| formula | symmetry | method | result |
|---|---|---|---|
| Ca3SiAs4 | Pnma | r2SCAN | electron effective mass for density of states calculations 1.8 mₑ; Nc at 300 K 6e+19 cm⁻³; energy separation between the two lowest conduction bands 0.05 eV; mh 0.48 mₑ; hole DOS mass mdh 1.3 mₑ; effective density of states in the valence band at 300 K 3.8e+19 cm⁻³ |
| perovskite thallium manganese fluoride | - | r²SCAN+U | electron effective mass for density of states calculations 1.1 mₑ; Nc at 300 K 3e+19 cm⁻³; energy of the next same-spin conduction band above the lowest conduction band 1.16 eV; mh 12 mₑ; hole DOS mass mdh 37 mₑ; effective density of states in the valence band at 300 K 5.5e+21 cm⁻³ |